ZrTi4Fe5 (P4/mmm) by r2SCAN => volume-normalized absorption cross section of a small nanosphere in water (400–700 nm) 12 μm²/μm³, volume-normalized absorption cross section of a small nanosphere in water (700–1350 nm) 6.4 μm²/μm³
La2PdCuSi2 (P-6m2) by r2SCAN => electric field gradient V_zz at La -6.37 ×10²¹ V/m², La quadrupolar asymmetry parameter η_Q 0.00, magnitude of the La quadrupole coupling constant 31.7 MHz, maximum lanthanum nuclear quadrupole resonance (NQR) frequency 6.80 MHz, electric field gradient V_zz at Pd 13.5 ×10²¹ V/m², Pd quadrupolar asymmetry parameter η_Q 0.00